DFT results

According to r2SCAN+rVV10 with HSE06 band edges, fcc Pd(111) on a rhombohedral Al2O3(0001) substrate (remark: this method failed a lab check: a barrier's change between two metals on one substrate) has an n-type barrier height of 5.30 eV and a p-type barrier height of 2.89 eV.